Computed values

We ran LAK on Sn3Si5 (No. 8) (uniaxially strained by -2.4% along [100]) (remark: doubtful) and found that its density of states within about 0.4 eV of the Fermi level is 0.072 states/eV per atom.
We ran PBEsol on SbBP2 (No. 156) (at 1.5 GPa) and found that its density of states within about 0.4 eV of the Fermi level is 0.283 states/eV per atom.
We ran r2SCAN on T2-V5B2Si (+0.8% equibiaxial strain in (100)) and found that its density of states within about 0.4 eV of the Fermi level is 0.435 states/eV per atom, its energy relative to the unstrained cell is 2.324 meV/atom and its mean in-plane stress, positive in tension is 4.221 GPa.
When FeCo3Pt2 (P3m1) is calculated with PBEsol (remark: doubtful), the density of states within about 0.4 eV of the Fermi level is 1.033 states/eV per atom and the spin polarisation near the Fermi level is -41.54 %.
When CdSn2Se2Te (No. 5) is calculated with rev-vdW-DF2, the density of states within about 0.4 eV of the Fermi level is 0.120 states/eV per atom.
When HAuO2 (No. 205) is calculated with PBE, the density of states within about 0.4 eV of the Fermi level is 0.335 states/eV per atom.
We ran PBEsol on Hf2ZrNbO8 (No. 38) ([001]–[010] shear strain: +1.5%) (remark: doubtful) and found that its density of states within about 0.4 eV of the Fermi level is 0.304 states/eV per atom.
We ran PBE on NbTi3O8 (No. 12) (+1.2% equibiaxial strain in (001)) (remark: doubtful: the average over energy may be far from the value at the Fermi level itself, and can even change the other way) and found that its density of states within about 0.4 eV of the Fermi level is 0.361 states/eV per atom and its spin polarisation near the Fermi level is 30.98 %.
We ran PBE on PbGe3 (No. 156) (at the lattice parameters of SnGe3) and found that its density of states within about 0.4 eV of the Fermi level is 0.178 states/eV per atom.
We ran GFN1-xTB (tight binding) on TaNbW2S8 (No. 187) and found that its density of states within about 0.4 eV of the Fermi level is 0.473 states/eV per atom, its shear modulus (Hill average) is 23.86 GPa, its Young's modulus (Hill average) is 63.08 GPa, its elastic constant C11 is 165.6 GPa, its elastic constant C12 is 43.80 GPa and its elastic constant C13 is 14.02 GPa.
When CaRuO3 (Pnma) (+1.6% uniaxial strain along [100]) is calculated with PBEsol, the density of states within about 0.4 eV of the Fermi level is 0.669 states/eV per atom, the spin polarisation near the Fermi level is -13.40 %, the largest spin moment on one atom is 0.625 μB, the energy relative to the unstrained cell is 1.445 meV/atom and the uniaxial stress, positive in tension is 2.715 GPa.
We ran WC on Au2CuSn3 (No. 12) (-3.6% equibiaxial strain in (100)) and found that its density of states within about 0.4 eV of the Fermi level is 0.366 states/eV per atom.
We ran LDA on Fe2SnSi (No. 187) and found that its density of states within about 0.4 eV of the Fermi level is 0.981 states/eV per atom, its spin polarisation near the Fermi level is -58.10 % and its largest spin moment on one atom is 1.066 μB.
When SnGeSi4 (No. 8) (uniaxially strained by +1.6% along [100]) is calculated with PBE, the density of states within about 0.4 eV of the Fermi level is 0.044 states/eV per atom.
When Ni4GeSi (Pmc21) is calculated with LDA (VWN), the density of states within about 0.4 eV of the Fermi level is 0.433 states/eV per atom.
We ran MS2 on simple cubic elemental antimony (remark: doubtful) and found that its density of states within about 0.4 eV of the Fermi level is 0.488 states/eV per atom.